Within WC, LiCdAlTe3 (lithium cadmium aluminum telluride) [#8] is found to have a formation energy of -0.5 eV/atom.
Within MACE-MPA-0 (machine-learned potential), Zr2Ti2PbGa [I4mm] is found to have a formation energy of -0.3 eV/atom.
Within PET-OMAD-S (machine-learned potential), MgYPt2 [Fm-3m] is found to have a formation energy of -1.0 eV/atom.
Li2TlAsBr6 [#148] was studied in GGA-PBEsol, where its formation energy equals -1.1 eV/atom.
ZnNi2V2O8 (zinc nickel vanadium oxide) [#64] was studied in N12, where its formation energy equals -1.6 eV/atom.
Ag2Al2Se2TeS [P1] was studied in LDA (remark: doubtful: it includes the strain energy of another functional's geometry), where its formation energy equals -0.5 eV/atom.
Within r²SCAN, BaCa2SrNb2O9 [P-3m1] is found to have a formation energy of -3.1 eV/atom.
Within GGA-PBEsol, intermetallic LaPdAg2 [#160] is found to have a formation energy of -0.3 eV/atom.
Within MS-PBEl, Hf2GeN4 [#122] is found to have a formation energy of -1.0 eV/atom.
BaLaTi2O6 [P4/mmm] was studied in r²SCAN, where its formation energy equals -3.5 eV/atom.
Within rSCAN, Nb4TeS7 [#156] (remark: doubtful: it includes the strain energy of another functional's geometry) is found to have a formation energy of -1.1 eV/atom.
Within r²SCAN, Hg6S3SeTe2 [#156] is found to have a formation energy of -0.2 eV/atom.
intermetallic YZr3Al8 [#160] was studied in MACE-MPA-0 (machine-learned potential), where its formation energy equals -0.5 eV/atom.
TiMoSe4 (titanium molybdenum selenide) [#187] was studied in rVV10, where its formation energy equals -0.8 eV/atom.
PdTe3Se2 [P2/m] was studied in PET-OMAD-S (machine-learned potential), where its formation energy equals -0.2 eV/atom.
Within HSE, SrPtH2 (strontium platinum hydride) [#166] is found to have a formation energy of -0.7 eV/atom.